Crystal, Case, Theory, Remark, Infrared band strength per cell for out-of-plane polarisation [km/mol]
clean 2×1-reconstructed Si0.25Ge0.75(001) surface, "band of the rock of GeH3 bonded to Si (mixed with the motion of the slab's own bonds; 2 modes per cell) at the reacting site after the step GeH4(g) → GeH3* + H* (at the two atoms of one dimer (bare Si and bare Si)), cell covering 2.5 square nanometres", r2SCAN+rVV10, not checked against measurements; the product may have lower forms, 1.1
clean Si0.5Ge0.5(001)-2×1, "band of the rock of SiH3 bonded to Si (2 modes per cell) at the reacting site after the step Si2H6(g) → Si2H5* + H* (at the two atoms of one dimer (bare Si and bare Si)), 2.5 nm² cell", r2SCAN+rVV10, not checked against measurements; the product may have lower forms, 7.5
α-cristobalite SiO2(101) with a single-silanol density of 4.9 nm⁻², "band of the antisymmetric C-H stretch of CH3 bonded to In (4 modes per cell) at the reacting site after the step O-SiMe3* + InMe3 → O-InMe2* + SiMe4 (earlier: SiMe3(NMe2) binds at O-H and loses NMe2 as HNMe2), cell covering 1.6 square nanometres", DFT (PBEsol), not checked against measurements; another conformer than in r2SCAN+rVV10; the product may have lower forms, 4.4
β-Si3N4(0001) with 6.0 NH2 and 6.0 NH per nm², "band of the Si-N stretch of NH2 bonded to Si (mixed with the motion of the slab's own bonds; 7 modes per cell) at the reacting site before the step N-H* + MoCl5 → N-MoCl4* + HCl, 1.5 nm² cell", rev-vdW-DF2, not checked against measurements, 140